First-principles data

TaN (P-6m2), randomly distributed Ta vacancies, defect-to-lattice-site ratio 5.9:100, corresponding to 12% of the tantalum positions / PBEsol / minimum Ta–Ta nearest-neighbor distance 2.76 Å / d$_{min}$(Ta–N) 1.84 Å / minimum N–N nearest-neighbor distance 2.56 Å